Calculated properties

## hydroxylated monoclinic ZrO₂ (1̄11) facet with 4.5 μ-OH groups per nm², S atom (bonded to 2 H, and to Zr of the surface; donating an H bond to O) of intact adsorbed H2S, coverage 0.75 per nm²
HSE06 ΔSCF on r2SCAN+rVV10 geometries results
remark: not checked against measurements; at best metastable, as a reacted form is lower
S 2p3/2 core-level shift with respect to S bound to 2 H atoms in gaseous H₂S: -1.44 eV

## hydroxylated monoclinic HfO₂ (001) facet with 7.6 μ-OH groups per nm², S atom (bonded to H and C, and to Hf of the surface; accepting an H bond from O) of intact adsorbed EtSH, coverage 0.95 per nm²
r2SCAN ΔSCF on r2SCAN+rVV10 geometries results
remark: not checked against measurements
S 2p3/2 BE shift from S bonded to H and C in ethyl mercaptan vapor: -0.17 eV
initial-state part of the S 2p3/2 shift (relative to S bonded to H and C in gaseous EtSH): 1.31 eV
final-state (screening) part of the S 2p3/2 shift (relative to S bonded to H and C in gaseous EtSH): -1.48 eV